First-principles data

[r²SCAN] Ta5Mo4Mn (P4/mmm): rigidity modulus = 89.4 GPa, Young's modulus E = 239 GPa, Poisson's ratio = 0.34, ρ = 13.8 g/cm3, inverse volume compressibility = 243 GPa, universal anisotropic index = 0.45
[r²SCAN] Y8NiSe3S4 (R-3m): mean Bader charge on yttrium atoms = 1.71 e, mean Bader charge on nickel atoms = -2.35 e, mean Bader charge on selenium atoms = -1.57 e, mean Bader charge on sulfur atoms = -1.65 e
[r²SCAN] Y2IrCu (Fm-3m): closest Y–Cu contact distance = 2.97 angstrom, closest Y–Ir contact distance = 2.97 angstrom
[r2SCAN+U] Cu6SnO8 (Fm-3m): heat of formation = -1.0 eV per atom
[r²SCAN] Mg3RuPd2Sn3 (P-62m): heat of formation = -0.4 eV per atom
[r2SCAN+U] CoCr(PO4)2 (P2_1/m): EFG Vzz (Co) = 9.74 ×10²¹ V/m², asymmetry parameter of the electric field gradient at Co = 0.15, absolute value of eQV_zz/h at the cobalt nucleus = 98.9 MHz, highest nuclear quadrupole resonance frequency of cobalt = 21.1 MHz, EFG Vzz (Cr) = -3.98 ×10²¹ V/m², asymmetry parameter of the electric field gradient at Cr = 0.25
[r²SCAN] Ni3Sb2S2 (I2_13): S 3p electron count per atom (filled states) = 4.6, sulfur 3p band centre (filled states only, Fermi level at zero) = -4.51 eV
[r²SCAN] NaNb2O4(AsO4) (P2_1/c): E_above_hull = 0.0 meV per atom, energy of cohesion = 5.69 eV per atom, ρ = 4.38 g/cm3
[r²SCAN] NiIr3 (I4/mmm): Curie temperature (Tc) = 218 K, TMF = 251 K, Weiss temperature θW = 251 K, bandwidth of the spin-wave dispersion = 153 meV
[r2SCAN+rVV10] RbUI6 (C2/m): E_above_hull = 14 meV per atom, energy of cohesion = 3.06 eV per atom, ρ = 4.88 g/cm3, SOC-corrected formation energy = -1.128 eV per atom
[r²SCAN] LaSc5In6 (Immm): La 5d electron count per atom (filled states) = 2.6, lanthanum 5d band centre (filled states only, Fermi level at zero) = -2.12 eV, La 4f electron count per atom (filled states) = 0.1, lanthanum 4f band centre (filled states only, Fermi level at zero) = -1.20 eV, Sc 3d electron count per atom (filled states) = 1.8, scandium 3d band centre (filled states only, Fermi level at zero) = -1.61 eV
[r²SCAN] La8Mg3 (C2/m): closest La–Mg contact distance = 3.36 angstrom
[r2SCAN+U] o-LiMnO2: EFG Vzz (Li) = 0.061 ×10²¹ V/m², asymmetry parameter of the electric field gradient at Li = 0.62, absolute value of eQV_zz/h at the lithium nucleus = 0.059 MHz, highest nuclear quadrupole resonance frequency of lithium = 0.031 MHz, EFG Vzz (Mn) = -1.15 ×10²¹ V/m², asymmetry parameter of the electric field gradient at Mn = 0.54
[r²SCAN] Sc2HfZr2 (Cmcm): rigidity modulus = 31.1 GPa, Young's modulus E = 82.0 GPa, Poisson's ratio = 0.32, ρ = 6.34 g/cm3, inverse volume compressibility = 74.8 GPa, universal anisotropic index = 1.3
[r²SCAN] CuMgTi(PO4)3 (R3c): heat of formation = -2.4 eV per atom
[r²SCAN] La6CoRh (R-3): incompressibility = 34 GPa
[r²SCAN] HoPdGe (Pmmn): heat of formation = -1.1 eV per atom
[r²SCAN] Ti3AuAl2 (P4/mmm): ε2^inter(3 eV) = 13, ε2^inter(5 eV) = 8.7
[r2SCAN+rVV10] C11H11CaNO7 (P-1): ∂Eg/∂p = -95.6 meV/GPa, theoretical dE_g/d ln V = 1.56 eV, theoretical volume deformation potential of the minimum direct band gap = 1.64 eV, inverse volume compressibility = 16.3 GPa
[r²SCAN] Ruddlesden–Popper NaNdTiO4 (P4/nmm): hole eff. mass (ab plane) = 3.4 mₑ, c-axis hole mass mh,c = 38 mₑ
[r2SCAN+rVV10] LiNpICl4 (C2/m): magnetic moment per atom = 0.0 μ_B/atom
[r²SCAN] Ba2Sr3In2 (C2/m): ρλ product along the least favorable axis = 108 ×10⁻¹⁶ Ω m², spin polarization P of the electric current = 68 %
[r2SCAN+rVV10] Na2OsBr6 (P21/c): closest Os–Br contact distance = 2.47 angstrom, closest Na–Br contact distance = 2.93 angstrom
[r²SCAN] SrCu2TiS4 (I222): closest Cu–S contact distance = 2.19 angstrom, closest Ti–S contact distance = 2.28 angstrom, closest Sr–S contact distance = 3.15 angstrom
[HSE06] PbCdNiO4 (Imma): theoretical band gap = 1.2 eV
[r2SCAN+rVV10] GaCmI (P-3m1): M_tot = 0.00 μB per formula unit
[r2SCAN+rVV10 shifted to the HSE06 gap] Ca2MgSb2 (P2_1/c): theoretical E_onset − Eg = 0.64 eV, optical absorption edge at 10 μm⁻¹ (direct transitions only) = 2.35 eV, direct-transition absorption coefficient α(589 nm) = 2.9 per μm, theoretical maximum power conversion efficiency of a 0.5 μm thick solar cell from direct absorption = 16.4 %
[r²SCAN] Sr2IrPdGa4 (Amm2): ε2^inter(3 eV) = 8.3, ε2^inter(5 eV) = 5.1
[r²SCAN] ZrRhIn2 (Cmcm): C44 = 64.8 GPa, C55 = 79.4 GPa, C66 = 51.5 GPa
[r²SCAN] Nb5Rh4Zn (P4/mmm): mean Bader charge on niobium atoms = 0.95 e, mean Bader charge on rhodium atoms = -1.04 e, mean Bader charge on zinc atoms = -0.59 e
[r²SCAN] Y2Au3InAl4 (P-4m2) (remark: metallic, and in good metals electrons carry most of the heat): bulk/shear modulus ratio = 2.47, longitudinal sound velocity = 4.40 km s⁻¹, transverse elastic wave velocity vt = 2.25 km s⁻¹, average sound velocity = 2.53 km s⁻¹, Debye temperature (ΘD) = 277 K, minimal lattice thermal conductivity (k_min) = 0.67 W/(m K)
[r²SCAN] Ni2PtZn4 (I4/mmm): ρλ product along the least favorable axis = 21.1 ×10⁻¹⁶ Ω m²